Calculated properties

titanium disilicide (TiSi₂) (space group Cmcm), Br hopping between interstitial positions, parallel to [001], the direction of highest diffusivity, at equilibrium Br replaces one Si and pushes it off its site by PBEsol + harmonic transition-state theory on rescaled r2SCAN geometries and vibrations (remark: not checked against measurements; the lowest interstitial has a host atom off its site, which may take a high barrier to reach; the small cell strains the saddle, raising its energy; the barrier for three-dimensional diffusion is at rougher settings; one hop wasn't confirmed by a DFT saddle, so a barrier may be higher; a lower path may have been missed; most of the impurity would be trapped at vacancies, so a measured diffusivity would be lower; reaching this path from the most stable site may cost more) -> log₁₀ D (D in m²/s) at 100 °C -25.8, log₁₀ D (D in m²/s) at 400 °C -17.2, log₁₀ D (D in m²/s) at 800 °C -13.2, Arrhenius activation energy Ea of diffusion at 400 °C 1.43 eV, base-10 logarithm of the Arrhenius prefactor for diffusion in m²/s at 400 °C -6.5
an extra O atom in amorphous Cu50Zr50, mean over cells, no tunneling by PBEsol + harmonic transition-state theory on rescaled r2SCAN geometries and vibrations (remark: not checked against measurements; a site's energy may be too low, if the glass itself settled; a most stable site has a host atom moved to another place, and a lower one may have been missed; for H in metallic glasses such barriers are mostly above the measured ones; a learned potential made the glass; may be off by several orders of magnitude) -> log10 diffusivity (m²/s, 25 °C) -39.0, log10 diffusivity (m²/s, 100 °C) -32.5, log10 diffusivity (m²/s, 400 °C) -21.0
HfN (space group Fm-3m), I migration by the interstitial mechanism, at rest I takes a site of N and pushes that atom out by PBEsol + harmonic transition-state theory on rescaled r2SCAN geometries and vibrations (remark: not checked against measurements; the lowest interstitial has a host atom off its site, which may take a high barrier to reach; the small cell strains the interstitial, raising its energy; the small cell strains the saddle, raising its energy; a lower path may have been missed; most of the impurity would be trapped at vacancies, so a measured diffusivity would be lower; reaching this path from the most stable site may cost more) -> log₁₀ D (D in m²/s) at 100 °C -54.3, log₁₀ D (D in m²/s) at 400 °C -33.2, log₁₀ D (D in m²/s) at 800 °C -23.4, Arrhenius activation energy Ea of diffusion at 400 °C 3.51 eV, base-10 logarithm of the Arrhenius prefactor for diffusion in m²/s at 400 °C -7.0
platinum dialuminide (PtAl₂) (space group Fm-3m), O hopping between interstitial positions by r2SCAN + harmonic transition-state theory (remark: not checked against measurements; the lowest interstitial has a host atom off its site, which may take a high barrier to reach; in the undisturbed crystal it would dissolve less, bind to vacancies more strongly and perhaps move faster; reaching this path from the most stable site may cost more) -> log₁₀ D (D in m²/s) at 100 °C -19.4, log₁₀ D (D in m²/s) at 400 °C -14.2, log₁₀ D (D in m²/s) at 800 °C -11.7, Arrhenius activation energy Ea of diffusion at 400 °C 0.87 eV, base-10 logarithm of the Arrhenius prefactor for diffusion in m²/s at 400 °C -7.7
Ni₂Al₃ (space group P-3m1), N hopping between interstitial positions, highest-D direction, (001) in-plane by r2SCAN+rVV10 + harmonic transition-state theory on rescaled r2SCAN geometries and vibrations (remark: not checked against measurements; the lowest interstitial has a host atom off its site, which may take a high barrier to reach; in the undisturbed crystal it would dissolve less, bind to vacancies more strongly and perhaps move faster; the barrier within one plane is at rougher settings; one hop wasn't confirmed by a DFT saddle, so a barrier may be higher; reaching this path from the most stable site may cost more) -> log₁₀ D (D in m²/s) at 100 °C -17.3, log₁₀ D (D in m²/s) at 400 °C -13.1, log₁₀ D (D in m²/s) at 800 °C -11.1, Arrhenius activation energy Ea of diffusion at 400 °C 0.70 eV, base-10 logarithm of the Arrhenius prefactor for diffusion in m²/s at 400 °C -7.8
Mo₃Al (space group Pm-3n), He hopping between interstitial positions by RPBE + harmonic transition-state theory on rescaled r2SCAN geometries and vibrations (remark: not checked against measurements; most of the impurity would be trapped at vacancies, so a measured diffusivity would be lower) -> log₁₀ D (D in m²/s) at 100 °C -9.4, log₁₀ D (D in m²/s) at 400 °C -8.2, log₁₀ D (D in m²/s) at 800 °C -7.7, Arrhenius activation energy Ea of diffusion at 400 °C 0.19 eV, base-10 logarithm of the Arrhenius prefactor for diffusion in m²/s at 400 °C -6.7
CoSi (space group P213), B migration by the interstitial mechanism by RPBE + harmonic transition-state theory on rescaled r2SCAN geometries and vibrations (remark: not checked against measurements; most of the impurity would be trapped at vacancies, so a measured diffusivity would be lower) -> log₁₀ D (D in m²/s) at 100 °C -24.9, log₁₀ D (D in m²/s) at 400 °C -16.4, log₁₀ D (D in m²/s) at 800 °C -12.4, Arrhenius activation energy Ea of diffusion at 400 °C 1.43 eV, base-10 logarithm of the Arrhenius prefactor for diffusion in m²/s at 400 °C -5.7
Re (space group P63/mmc), C migration by the interstitial mechanism, in the slowest direction, along [001] by PBEsol + harmonic transition-state theory on rescaled r2SCAN geometries and vibrations (remark: the same calculation in r2SCAN missed its lab check on diffusivities) -> log₁₀ D (D in m²/s) at 100 °C -45.1, log₁₀ D (D in m²/s) at 400 °C -27.6, log₁₀ D (D in m²/s) at 800 °C -19.5, Arrhenius activation energy Ea of diffusion at 400 °C 2.91 eV, base-10 logarithm of the Arrhenius prefactor for diffusion in m²/s at 400 °C -5.8
an extra B atom in amorphous Ti60Ni40, mean over cells, no tunneling by PBEsol + harmonic transition-state theory on rescaled r2SCAN geometries and vibrations (remark: not checked against measurements; a site's energy may be too low, if the glass itself settled; a most stable site has a host atom moved to another place, and a lower one may have been missed; the chain of hops may not join up in DFT; a learned potential made the glass; may be off by several orders of magnitude) -> log10 diffusivity (m²/s, 25 °C) -36.3, log10 diffusivity (m²/s, 100 °C) -30.3, log10 diffusivity (m²/s, 400 °C) -19.7
TiN (space group Fm-3m), P migration by the interstitial mechanism, at rest P takes a site of N and pushes that atom out by PBEsol + harmonic transition-state theory on rescaled r2SCAN geometries and vibrations (remark: not checked against measurements; the small cell strains the interstitial, raising its energy; the small cell strains the saddle, raising its energy; a lower path may have been missed; most of the impurity would be trapped at vacancies, so a measured diffusivity would be lower) -> log₁₀ D (D in m²/s) at 100 °C -29.7, log₁₀ D (D in m²/s) at 400 °C -19.4, log₁₀ D (D in m²/s) at 800 °C -14.8, Arrhenius activation energy Ea of diffusion at 400 °C 1.69 eV, base-10 logarithm of the Arrhenius prefactor for diffusion in m²/s at 400 °C -6.8
Ti₂AlC (space group P6₃/mmc), P hopping between interstitial positions, highest-D direction, (001) in-plane by PBEsol + harmonic transition-state theory on rescaled r2SCAN geometries and vibrations (remark: not checked against measurements; most of the impurity would be trapped at vacancies, so a measured diffusivity would be lower) -> log₁₀ D (D in m²/s) at 100 °C -11.1, log₁₀ D (D in m²/s) at 400 °C -8.9, log₁₀ D (D in m²/s) at 800 °C -7.9, Arrhenius activation energy Ea of diffusion at 400 °C 0.37 eV, base-10 logarithm of the Arrhenius prefactor for diffusion in m²/s at 400 °C -6.2
osmium (Os) (space group P6₃/mmc), C hopping between interstitial positions, in the (001) plane, where transport is slowest by r2SCAN+rVV10 + harmonic transition-state theory on rescaled r2SCAN geometries and vibrations (remark: the same calculation in r2SCAN missed its lab check on diffusivities) -> log₁₀ D (D in m²/s) at 100 °C -28.9, log₁₀ D (D in m²/s) at 400 °C -18.7, log₁₀ D (D in m²/s) at 800 °C -14.0, Arrhenius activation energy Ea of diffusion at 400 °C 1.69 eV, base-10 logarithm of the Arrhenius prefactor for diffusion in m²/s at 400 °C -6.1
hafnium diboride (HfB₂) (space group P6/mmm), O hopping between interstitial positions, fastest direction: [001] by r2SCAN + harmonic transition-state theory (remark: not checked against measurements; most of the impurity would be trapped at vacancies, so a measured diffusivity would be lower) -> log₁₀ D (D in m²/s) at 100 °C -19.9, log₁₀ D (D in m²/s) at 400 °C -13.6, log₁₀ D (D in m²/s) at 800 °C -10.7, Arrhenius activation energy Ea of diffusion at 400 °C 1.04 eV, base-10 logarithm of the Arrhenius prefactor for diffusion in m²/s at 400 °C -5.8
Ru₂Al₃ (space group I4/mmm), Br hopping between interstitial positions, [001] direction, where diffusivity is lowest by PBEsol + harmonic transition-state theory on rescaled r2SCAN geometries and vibrations (remark: not checked against measurements; the small cell strains the interstitial, raising its energy; the small cell strains the saddle, raising its energy; most of the impurity would be trapped at vacancies, so a measured diffusivity would be lower; reaching this path from the most stable site may cost more) -> log₁₀ D (D in m²/s) at 100 °C -45.8, log₁₀ D (D in m²/s) at 400 °C -27.9, log₁₀ D (D in m²/s) at 800 °C -19.6, Arrhenius activation energy Ea of diffusion at 400 °C 2.98 eV, base-10 logarithm of the Arrhenius prefactor for diffusion in m²/s at 400 °C -5.6
TaN (space group P-6m2), P migration by the interstitial mechanism, at rest P takes a site of N and pushes that atom out, in the fastest direction, within the (001) plane by RPBE + harmonic transition-state theory on rescaled r2SCAN geometries and vibrations (remark: not checked against measurements; the small cell strains the interstitial, raising its energy; the small cell strains the saddle, raising its energy; a lower path may have been missed; most of the impurity would be trapped at vacancies, so a measured diffusivity would be lower) -> log₁₀ D (D in m²/s) at 100 °C -55.0, log₁₀ D (D in m²/s) at 400 °C -33.3, log₁₀ D (D in m²/s) at 800 °C -23.4, Arrhenius activation energy Ea of diffusion at 400 °C 3.58 eV, base-10 logarithm of the Arrhenius prefactor for diffusion in m²/s at 400 °C -6.5
vanadium aluminum carbide (V₂AlC) (space group P6₃/mmc), Cl hopping between interstitial positions, highest-D direction, (001) in-plane by r2SCAN + harmonic transition-state theory (remark: not checked against measurements; one saddle of the network is mostly a move of host atoms, with an assumed prefactor; most of the impurity would be trapped at vacancies, so a measured diffusivity would be lower) -> log₁₀ D (D in m²/s) at 100 °C -31.6, log₁₀ D (D in m²/s) at 400 °C -20.3, log₁₀ D (D in m²/s) at 800 °C -15.0, Arrhenius activation energy Ea of diffusion at 400 °C 1.89 eV, base-10 logarithm of the Arrhenius prefactor for diffusion in m²/s at 400 °C -6.1
tantalum disilicide (TaSi₂) (space group P6₂22), O hopping between interstitial positions, [001] direction, where diffusivity is lowest by r2SCAN + harmonic transition-state theory (remark: not checked against measurements; reaching this path from the most stable site may cost more) -> log₁₀ D (D in m²/s) at 100 °C -15.8, log₁₀ D (D in m²/s) at 400 °C -11.7, log₁₀ D (D in m²/s) at 800 °C -9.9, Arrhenius activation energy Ea of diffusion at 400 °C 0.67 eV, base-10 logarithm of the Arrhenius prefactor for diffusion in m²/s at 400 °C -6.7
Ti2N (space group P42/mnm), Cl migration by the interstitial mechanism, at rest Cl takes a site of N and pushes that atom out, in the fastest direction, along [001] by r2SCAN + harmonic transition-state theory (remark: not checked against measurements; the lowest interstitial has a host atom off its site, which may take a high barrier to reach; in the undisturbed crystal it would dissolve less, bind to vacancies more strongly and perhaps move faster; one saddle of the network is mostly a move of host atoms, with an assumed prefactor; reaching this path from the most stable site may cost more) -> log₁₀ D (D in m²/s) at 100 °C -10.9, log₁₀ D (D in m²/s) at 400 °C -9.3, log₁₀ D (D in m²/s) at 800 °C -8.6, Arrhenius activation energy Ea of diffusion at 400 °C 0.26 eV, base-10 logarithm of the Arrhenius prefactor for diffusion in m²/s at 400 °C -7.3
niobium trialuminide (NbAl₃) (space group I4/mmm), N hopping between interstitial positions, highest-D direction, (001) in-plane by r2SCAN + harmonic transition-state theory (remark: not checked against measurements) -> log₁₀ D (D in m²/s) at 100 °C -22.6, log₁₀ D (D in m²/s) at 400 °C -15.2, log₁₀ D (D in m²/s) at 800 °C -11.7, Arrhenius activation energy Ea of diffusion at 400 °C 1.24 eV, base-10 logarithm of the Arrhenius prefactor for diffusion in m²/s at 400 °C -5.9
hafnium carbide (HfC) (space group Fm-3m), Cl hopping between interstitial positions, in its equilibrium configuration Cl kicks out a host C atom and occupies its site by r2SCAN + harmonic transition-state theory (remark: not checked against measurements; a lower path may have been missed; most of the impurity would be trapped at vacancies, so a measured diffusivity would be lower) -> log₁₀ D (D in m²/s) at 100 °C -80.8, log₁₀ D (D in m²/s) at 400 °C -48.3, log₁₀ D (D in m²/s) at 800 °C -33.3, Arrhenius activation energy Ea of diffusion at 400 °C 5.39 eV, base-10 logarithm of the Arrhenius prefactor for diffusion in m²/s at 400 °C -7.9
MoSi2 (space group I4/mmm), F migration by the interstitial mechanism, in the fastest direction, within the (001) plane by RPBE + harmonic transition-state theory on rescaled r2SCAN geometries and vibrations (remark: not checked against measurements; most of the impurity would be trapped at vacancies, so a measured diffusivity would be lower) -> log₁₀ D (D in m²/s) at 100 °C -11.8, log₁₀ D (D in m²/s) at 400 °C -9.5, log₁₀ D (D in m²/s) at 800 °C -8.4, Arrhenius activation energy Ea of diffusion at 400 °C 0.39 eV, base-10 logarithm of the Arrhenius prefactor for diffusion in m²/s at 400 °C -6.6
additional He atom in a-Ta₃₆Si₁₄N₅₀, over-barrier hopping only, averaged over simulation cells by r2SCAN + harmonic transition-state theory (remark: not checked against measurements; a cell of the glass isn't fully settled; the settled glass's own saddles weren't calculated, which makes the barrier unsure; the glass itself settled at a site, which makes this unsure; a most stable site has a host atom moved to another place, and a lower one may have been missed; for H in metallic glasses such barriers are mostly above the measured ones; a learned potential made the glass; may be off by several orders of magnitude) -> log10 diffusivity (m²/s, 25 °C) -51.3, log10 diffusivity (m²/s, 100 °C) -42.3, log10 diffusivity (m²/s, 400 °C) -26.4
pentatitanium trisilicide (Ti₅Si₃) (space group P6₃/mcm), S hopping between interstitial positions, fastest direction: [001] by PBEsol + harmonic transition-state theory on rescaled r2SCAN geometries and vibrations (remark: not checked against measurements; a lower path may have been missed) -> log₁₀ D (D in m²/s) at 100 °C -51.9, log₁₀ D (D in m²/s) at 400 °C -31.5, log₁₀ D (D in m²/s) at 800 °C -22.1, Arrhenius activation energy Ea of diffusion at 400 °C 3.37 eV, base-10 logarithm of the Arrhenius prefactor for diffusion in m²/s at 400 °C -6.3
additional Ar atom in a-Ti₃₅Al₁₅N₅₀, over-barrier hopping only, averaged over simulation cells by PBEsol + harmonic transition-state theory on rescaled r2SCAN geometries and vibrations (remark: not checked against measurements; a site's energy may be too low, if the glass itself settled; a cell of the glass isn't fully settled; the settled glass's own saddles weren't calculated, which makes the barrier unsure; a most stable site has a host atom moved to another place, and a lower one may have been missed; an unconverged hop may be higher; the glass itself settled at a site, which makes this unsure; mostly host atoms move at a saddle, so the prefactor is poor; for H in metallic glasses such barriers are mostly above the measured ones; a learned potential made the glass; may be off by several orders of magnitude) -> log10 diffusivity (m²/s, 25 °C) -89.4, log10 diffusivity (m²/s, 100 °C) -72.9, log10 diffusivity (m²/s, 400 °C) -43.5